silanol-terminated alpha-quartz SiO2 (0001) surface (9.7 geminal OH/nm²) after a HCl uptake of 5.6 molecules/nm², simulation cell with a 1.44 nm² cross-section parallel to the surface
functional: HSE06//r2SCAN+rVV10
valence band edge of the slab, referenced to the vacuum level: -8.46 eV
conduction band edge position of the slab vs. vacuum: -2.06 eV

Cl-terminated Si(111), reaction SiH3(g) + Cl* → SiH3Cl(g) (abstraction by a radical) at a surface Si atom, calculated in a cell of 1.15 square nanometers
functional: r2SCAN+rVV10
remark: its k-points omit Γ, so the gap may be too wide
slab HOMO energy vs. vacuum before reaction: -6.01 eV
slab LUMO energy relative to vacuum before the reaction step: -4.82 eV
highest occupied level of the slab relative to the vacuum level after the reaction and removal of any gaseous product: -5.97 eV